Calculated properties

Crystal & Symmetry & Case & experiment & Functional & Remark & Result \\
\hline
tetragonal CCrGeMn$_{2}$ & I4/mcm & - & - & SevenNet-l3i5 (machine-learned potential) & - & volume 11.1 Å³/atom \\
cubic TiTaMoRh intermetallic & F-43m & (110) surface, 4.4-Å-thick slab & - & r²SCAN+SOC & - & theoretical band gap 0.00 eV \\
tetragonal copper aluminum germanide Cu$_{9}$Al$_{2}$Ge & P4/mmm & - & - & vdW-DF2 & - & density of states within about 0.4 eV of the Fermi level 0.339 states/eV per atom \\
monoclinic palladium tin selenide PdSnSe$_{4}$ & C2/m & neutral missing Sn atom, relative to the pure elements, supercell of 36 atoms & - & PET-MAD-S 1.6+D3(BJ) (machine-learned potential) & - & formation energy 3.01 eV \\
Li2BaSiSSe3 & Cm & - & - & r2SCAN & - & elastic Debye temperature 265.9 K \\
Mg3PdAl3SnGe & P-6 & - & - & HSE06 & - & formation energy -0.36 eV/atom \\
Ga2Al2As3Sb & Cmm2 & - & - & GFN1-xTB (tight binding) & - & volume 23.9 Å³/atom \\
monoclinic AsGa$_{3}$In$_{2}$P$_{4}$ (010) & Cm & 8.0-Å-thick slab & - & HSE06 & - & theoretical smallest direct gap 2.088 eV \\
Ba$_{2}$SrZn intermetallic & - & (110)-oriented slab, ~8 Å thick, outermost Ba replaced by Ca & - & vdW-DF2 & - & density of states within about 0.2 eV of the Fermi level 1.336 states/eV per atom \\
orthorhombic Ca$_{2}$LaIr intermetallic & Pnma & (100) surface, 3.8-Å-thick slab & - & HSE06 & - & theoretical band gap 0.00 eV \\
cubic radium fluoride (110) & Fm-3m & 11.2-Å-thick slab & - & HSEsol & - & ionization energy 7.54 eV \\
rhombohedral BaCa$_{6}$ intermetallic & R-3 & - & - & optPBE-vdW & doubtful: it includes the strain energy of another functional's geometry & formation energy 0.03 eV/atom \\
Y2ScN3 & P-3m1 & (11-20) surface, 10.0 Å film & - & r2SCAN & - & theoretical band gap 0.98 eV \\
orthorhombic ordered YAs$_{0.75}$Sb$_{0.25}$ & Cmmm & S substitutional on As (site 1 of 2), substituted fraction x = 1/12 & - & LDA & - & density of states within about 0.4 eV of the Fermi level 0.150 states/eV per atom \\
tetragonal gallium phosphide (001) & P4$_{2}$/mnm & 7.7-Å-thick slab & bulk GaP (F-43m): smallest direct gap = 2.78 eV (298 K, at zone centre) & HSE06 & - & theoretical smallest direct gap 2.374 eV \\
cubic titanium germanide Ti$_{3}$Ge & Pm-3n & neutral Ti-on-Ge antisite defect, 32 atoms/cell & - & r2SCAN & - & mean outward shift of the defect site's first shell of neighbours -0.011 Å; largest shift of a host atom 0.062 Å \\